Simulation summary

Al1 Nb2 V3 [R-3m, no. 166] by HSE06 => volume 15.0 Å³/atom
Ba1 Ca1 F1 P1 [P4/nmm, no. 129] by BEEF-vdW => bulk modulus 34 GPa
S1 Se2 Sn2 Te1 [P3m1, no. 156] by rVV10 => density of states within about 0.2 eV of the Fermi level 0.268 states/eV per atom, shear modulus (Hill average) 13.77 GPa, Young's modulus (Hill average) 36.57 GPa, elastic constant C11 74.36 GPa, elastic constant C12 38.12 GPa, elastic constant C13 22.70 GPa
Pb2SSe [R-3m] by AM05 => volume 27.8 Å³/atom
Cd2 Cs2 Sn1 Te4 [C2/m, no. 12] by r2SCAN => lowest optical phonon at the zone centre (negative if imaginary) 18.34 cm⁻¹, mean electronic relative permittivity 7.043, long-wavelength refractive index (mean over directions) 2.654
Nb1 Pt1 Rh1 Ru1 [Pmmm, no. 47], lattice parameters set to MoRuRhPt values by r2SCAN => phonon-limited resistivity at 300 K 8.4 μΩ cm
Bi3 Br2 I1 Sr6 [C2/m, no. 12], biaxially strained by +3% in the (001) plane by MACE-MPA-0 (machine-learned potential) => energy relative to the unstrained cell 9.414 meV/atom, mean in-plane stress, positive in tension 1.209 GPa
Al2 Rh1 Ti1 [I4/mmm, no. 139], at 4.5 GPa by HISS => volume 14.0 Å³/atom
Li1 Se2 Zr1 [P-3m1, no. 164] by MACE-MPA-0 (machine-learned potential) => volume 20.3 Å³/atom
Au1 Sb1 Se2 [R-3m, no. 166] by HSE06 => calculated smallest direct gap 1.945 eV
CoRh7 [Fm-3m] by PBEsol (remark: not the ground state) => volume 13.2 Å³/atom
CaLa2Te3 [P-3m1] by vdW-DF-C09 => volume 32.3 Å³/atom
Bi2 Ga1 In1 S2 [Cm, no. 8], applied [001]–[010] shear of +1.12% by r2SCAN+D3(BJ) => energy relative to the unstrained cell 0.209 meV/atom, shear stress 0.212 GPa
Ba1 Ca1 Sr2 Zn1 [P4/mmm, no. 123] by MS2 => calculated band gap 0.00 eV
Cs1 H6 In1 Ru1 [P312, no. 149] by r2SCAN => lowest optical phonon at the zone centre (negative if imaginary) 36.58 cm⁻¹
A15 V3Pd [Pm-3n] by PBEsol => bulk modulus 216 GPa
P1 Ru2 Si1 [P4/mmm, no. 123] by r2SCAN => density of states within about 0.2 eV of the Fermi level 0.492 states/eV per atom, Drude plasma energy (mean over directions) 6.222 eV, Drude plasma energy (in the basal plane) 6.561 eV, Drude plasma energy (along c) 5.482 eV, resistivity times mean free path, ρλ (mean over directions) 9.421 10⁻¹⁶ Ω m², resistivity times mean free path, ρλ (in the basal plane) 8.641 10⁻¹⁶ Ω m²
PbO2 [I41/amd], -1.5% biaxial strain in the (100) plane by LDA => density of states within about 0.2 eV of the Fermi level 0.311 states/eV per atom, energy relative to the unstrained cell 4.855 meV/atom, mean in-plane stress, positive in tension -3.563 GPa
Au1 Co1 Se2 [P63/mmc, no. 194], lattice parameters set to AuCoS2 values by PBEsol => lowest optical phonon at the zone centre (negative if imaginary) -33.38 cm⁻¹
Hg3 S4 Se2 Zn3 [Cm, no. 8] by HSE06 => volume 23.9 Å³/atom
CoCrF6 [R-3], on the lattice of CoWF6 by r2SCAN (remark: doubtful: the run may have ended in a false, metastable or unconverged electronic or spin state) => lowest optical phonon at the zone centre (negative if imaginary) -101.9 cm⁻¹
beta-Ti3Au [Pm-3n] by HISS+SOC => lowest optical phonon at the zone centre (negative if imaginary) 113.7 cm⁻¹
S1 Se2 Sn4 Te1 [Cmmm, no. 65] by SevenNet-0 (machine-learned potential) (remark: without LO-TO splitting) => top optical phonon 154 cm-1
Fr6H2BrCl3 [Cm], +1.5% biaxial strain in the (100) plane by r2SCAN => lattice constant a 25.59 Å, lattice constant b 5.016 Å, lattice constant c 8.693 Å, density 4.829 g/cm³, mean distance to the nearest neighbour 3.468 Å, shortest distance from Cl to its first shell of neighbours 3.557 Å
Au2 Cu1 La1 [I4/mmm, no. 139] by LDA => energy of formation -0.39 eV/atom
rhombohedral Bi2Se3 [R-3m] by HSE06+D3(BJ) => calculated band gap 0.57 eV; vs experimental value: band gap = 0.3 eV (rhombohedral, single crystal)
Mg4 Pb1 Se5 [Imm2, no. 44] by r2SCAN => volume 28.5 Å³/atom
Ca1 Cs2 Mg1 P2 [P-4m2, no. 115] by r2SCAN => mean electron mass 0.34 m_e
Ir2 Sc3 Zn1 [P4/mmm, no. 123] by LDA => energy of formation -0.86 eV/atom
Ba2Ag2Al [Immm] by r2SCAN+SOC => volume 30.6 Å³/atom
As4 Ge1 S1 Te6 [P-3m1, no. 164] by HSE06 => calculated smallest direct gap 0.607 eV, hole mass (harmonic mean over directions) 0.226 m_e
Cs1 Te3 V1 [C2221, no. 20] by PBEsol (remark: without LO-TO splitting) => top optical phonon 310 cm-1